Calculated properties

At the r2SCAN level, ScMgS2 [I41/amd, no. 141] (NSP calculation) shows a theoretical energy band gap of 0.00 eV.
According to HSE06, HgTl2Te2 [P21/c, no. 14] has a theoretical energy band gap of 0.81 eV.